Q: What does r2SCAN on r2SCAN+rVV10 geometries give for a free-standing (100) film of 8 cation layers cut from tetragonal (P42/nmc) ZrO2 (indexed on a 3.6 × 3.6 × 5.2 Å cell, with 1 × (O added as a peroxide) on each face per 37 Å² cell) (remark: not checked against measurements)?
A: The bulk energy of the parent phase with respect to monoclinic P21/c bulk is 79.8 meV per cation.

Q: What does ωB97M-V/SMD//B3LYP-D4 give for the aqueous reaction H3PO4 + Hf(OH)3(NHHf(OH)3) → P(O)(OH)2(OHf(OH)3) + Hf(OH)3(NH2) (1 M undissociated species in pure water, implicit solvent only) (remark: checked against only a few measurements)?
A: The Gibbs free energy of reaction at 25 °C is -79.6 kJ mol⁻¹ and the ΔE_elec of reaction is -94.6 kJ mol⁻¹.

Q: What does r²SCAN give for Ir (Fm-3m) (under a constant hydrostatic pressure of 4 GPa, in shear on (111) along [11-2], other stresses relaxed, stress and strain counted from the hydrostatic state) (remark: past the first instability in r2SCAN)?
A: The stiffness of the softest long-wavelength acoustic mode at a shear strain of 12.2% is 61.3 GPa.

Task: estimate the r2SCAN+rVV10 result for a wurtzite Zn0.67Mg0.33O(0001) film sandwiched between N-terminated TiN(111) electrodes under short-circuit conditions (thickness 8 cation layers, zigzag-chain ordering of the minority cation, B1-TiN strained to the film's in-plane lattice, single domain, abrupt interfaces, P pointing from the first layer to the last) (remark: not checked against measurements; the electrode is strained by up to 6.1%; an electrode reconstructed).
Answer: out-of-plane polar off-centering of cations relative to anions in cation plane 1 0.59 Å, out-of-plane polar off-centering of cations relative to anions in cation plane 2 0.62 Å, out-of-plane polar off-centering of cations relative to anions in cation plane 3 0.62 Å, out-of-plane polar off-centering of cations relative to anions in cation plane 4 0.62 Å, out-of-plane polar off-centering of cations relative to anions in cation plane 5 0.62 Å and out-of-plane polar off-centering of cations relative to anions in cation plane 6 0.62 Å